Calculated properties

CSi3 (R3, rhombohedral) / GGA-PBEsol / mass density 2.755 g/cc / avg. NN distance rNN 1.943 angstrom / lattice constant a 5.941 angstrom / c-axis lattice parameter 17.08 angstrom / average distance from the C site to its 4 nearest neighbors 1.909 angstrom
Li2PbHfSe4 (Pmm2), at 2 GPa / HSE06@PBE / theoretical minimum direct band gap 1.162 eV
CoNiSi4 (R-3m) / MACE-MPA-0 (machine-learned potential) / cell volume per atom 13 A^3/atom
CsCoTe2O8 (C2/m, monoclinic) / PBE+U / net magnetic moment μ 0.0 Bohr magnetons per atom
NaSr2LaTi4O12 (P-42m, tetragonal), -1.6% biaxial strain in the (001) plane / revPBE+U / theoretical band-gap energy 2.4 eV
Pb2CdCl6 (P3m1, trigonal) / DFT-LDA / enthalpy of formation -1.2 eV/atom
P2V2O7 (P2_1/c, monoclinic) / PBE+U / largest atomic spin magnetic moment 2.730 μB
Hf2VCN2 (P3m1, trigonal), on the lattice of Hf2ZrCN2 / GGA-PBEsol / DOS within ~0.2 eV of EF 0.452 states/eV per atom
ordered Sn0.375Si0.125Ge0.5 (R3, rhombohedral), +2% biaxial strain in the (0001) plane / GGA-PBEsol / cell volume per atom 24 A^3/atom
Ge2Mn2O5 (P-3m1, trigonal) / vdW-DF / cell volume per atom 13 A^3/atom
ZnSiS3 (R3c, rhombohedral) / GGA-PBE / lattice constant a 6.078 angstrom / c-axis lattice parameter 16.25 angstrom / mass density 3.635 g/cc / avg. NN distance rNN 2.297 angstrom / shortest Si–neighbor distance in the first coordination shell 2.267 angstrom / first-shell Si bond distance (max.) 2.495 angstrom
PbCdSe2 (R-3m, rhombohedral), on the lattice of PbHgSe2 / GGA-PBE / theoretical band-gap energy 0.5 eV